Computed values

r2SCAN+SOC predicts that tetragonal Sn2Mg6Sr in P4/mmm (remark: doubtful) has an average DOS within approximately ±0.4 eV of the Fermi level of 0.327 states/eV per atom.
hybrid DFT (HSE06) gives Pb incorporated on the Ga sublattice in cubic Ga2Ti3O in P4_132 (1 out of 8) an average DOS within approximately ±0.4 eV of the Fermi level of 0.251 states/eV per atom.
r2SCAN+rVV10 gives a neutral O monovacancy (site 1 of 2) in 6H-FeBaO3 in P6_3/mmc (30-atom host supercell) an average DOS within approximately ±0.4 eV of the Fermi level of 0.214 states/eV per atom, a spin polarisation near the Fermi level of -71.55 %, a total spin magnetic moment of the cell of 22 μB and a highest spin moment of any atom of 3.733 μB.
DFT (LDA) predicts that Sc4CuTe in P21/m has an average DOS within approximately ±0.4 eV of the Fermi level of 1.157 states/eV per atom.
SCAN+rVV10 gives a neutral Rh vacancy in Ca2Rh6B in Fm-3m (36-atom cell) an average DOS within approximately ±0.4 eV of the Fermi level of 0.758 states/eV per atom.
HSE12s predicts that monoclinic Ti3KO6 in P2_1/m has an average DOS within approximately ±0.4 eV of the Fermi level of 0.080 states/eV per atom, a spin polarisation near the Fermi level of 96.77 % and a highest spin moment of any atom of 0.437 μB.
BLYP gives trigonal In2Pd4Mg3 in P-3m1 an average DOS within approximately ±0.4 eV of the Fermi level of 0.360 states/eV per atom.
BEEF-vdW predicts that orthorhombic ordered Sr0.5Ca0.5Ag2Al2 in Imma has an average DOS within approximately ±0.4 eV of the Fermi level of 0.510 states/eV per atom.